First-principles data

trigonal Li3 O3 Rh1 in P-31c, No. 163 by HSE06 → calculated minimum direct band gap 3.24 eV
monoclinic Fe3 O5 in C2/c, No. 15 by r2SCAN+U → calculated minimum direct band gap 0.34 eV
monoclinic Bi2 Ca1 I4 in P21/m, No. 11 by HSE06 → calculated minimum direct band gap 1.48 eV
LiCd2AlS4 in I-4 by HSEsol → calculated minimum direct band gap 3.40 eV, calculated density 3.70 g/cm³
tetragonal Be2 Pd1 S3 in P42/mmc, No. 131 by HSEsol → calculated minimum direct band gap 2.55 eV, calculated density 3.96 g/cm³, signed distance to the hull of all other phases (positive above) 10 meV/atom
orthorhombic palladium(II) chloride in Immm, No. 71 by HSE06 → calculated minimum direct band gap 2.53 eV
monoclinic wolframite-type copper tungstate by r²SCAN → calculated minimum direct band gap 1.15 eV
monoclinic Bi1 Br2 Sb1 in C2/m, No. 12 by HSEsol → calculated minimum direct band gap 1.05 eV, calculated density 6.01 g/cm³, signed distance to the hull of all other phases (positive above) 127 meV/atom